First-principles data

r2SCAN run on indium gallium zinc oxide [P2/m], F_O-Li_Zn, ordered Ga/Zn rows, defect charge 0, site: O, first shell: 1 × Zn at 1.98 Å, 3 × In at 2.15–2.17 Å (remark: such values missed their lab check, which had only other elements) finished: ΔEB(In 3d) w.r.t. perfect bulk (initial-state approx., 1 atom, 2.9 Å from defect center) = 0.34 eV, initial-state EB(defective) − EB(pristine) for In 3d, averaged over 2 atoms 3.0 Å from the defect center = 0.33 eV, ΔEB(Zn 2p) w.r.t. perfect bulk (initial-state approx., 1 atom, 3.4 Å from defect center) = -0.13 eV, ΔEB(Ga 2p) w.r.t. perfect bulk (initial-state approx., 1 atom, 3.8 Å from defect center) = -0.23 eV, ΔEB(Ga 2p) w.r.t. perfect bulk (initial-state approx., 1 atom, 3.9 Å from defect center) = -0.23 eV, ΔEB(Zn 2p) w.r.t. perfect bulk (initial-state approx., 1 atom, 3.9 Å from defect center) = -0.20 eV
r2SCAN run on zinc-blende InP [F-43m], interstitial H, charge -1 (remark: such values missed their lab check, which had only other elements; one k-point can split like atoms by about 0.3 eV) finished: ΔEB(In 3d) w.r.t. perfect bulk (initial-state approx., 1 atom, 2.1 Å from defect center) = -0.54 eV, ΔEB(In 3d) w.r.t. perfect bulk (initial-state approx., 1 atom, 2.4 Å from defect center) = -0.34 eV, initial-state EB(defective) − EB(pristine) for In 3d, averaged over 2 atoms 2.5 Å from the defect center = -0.34 eV, initial-state EB(defective) − EB(pristine) for P 2p, averaged over 3 atoms 3.0 Å from the defect center = -0.42 eV, initial-state EB(defective) − EB(pristine) for P 2p, averaged over 3 atoms 3.1 Å from the defect center = -0.31 eV, ΔEB(P 2p) w.r.t. perfect bulk (initial-state approx., 1 atom, 4.8 Å from defect center) = -0.36 eV
r2SCAN run on bixbyite diindium trioxide [Ia-3], N_O-Si_In, net charge 0, at the In lattice position having 6 O atoms 2.13 to 2.23 Å away (remark: such values missed their lab check, which had only other elements) finished: ΔEB(In 3d) w.r.t. perfect bulk (initial-state approx., 1 atom, 2.7 Å from defect center) = -0.41 eV, initial-state ΔEB(In 3d), defective minus perfect crystal, for a single atom 2.8 Å from the defect centre (lower signed value of 2 site types there) = -0.21 eV, initial-state chemical shift of the indium 3d binding energy, referenced to the perfect lattice, for the atom with the higher value of 2 distinct kinds lying 2.8 Å from the centre of the defect = -0.14 eV, ΔEB(In 3d) w.r.t. perfect bulk (initial-state approx., 1 atom, 3.8 Å from defect center) = 0.42 eV, ΔEB(In 3d) w.r.t. perfect bulk (initial-state approx., 1 atom, 3.9 Å from defect center) = 0.40 eV